Calculated properties

When atomic F adsorbed on TiN(111), with a full layer of O in the places of the next N, and H on one O in three (1.08/nm² coverage) is calculated with r2SCAN+rVV10 (remark: an idealized termination; a bond of the surface opens), the shortest F_ads–Ti_surf bond distance is 1.77 angstrom.